## MgSeSnTe [P3m1, no. 156]
DFT-PBE results
remark: without LO-TO splitting
top optical phonon: 228 cm⁻¹

## Ir2NiCuAl8 intermetallic [C222, no. 21]
SevenNet-0 (machine-learned potential) results
remark: without LO-TO splitting
top optical phonon: 310 cm⁻¹

## MgSnN2 [P3m1]
LAK results
remark: without LO-TO splitting
top optical phonon: 669 cm⁻¹

## Y2CoAl8 [P4/mmm]
SevenNet-0 (machine-learned potential) results
remark: without LO-TO splitting
top optical phonon: 318 cm⁻¹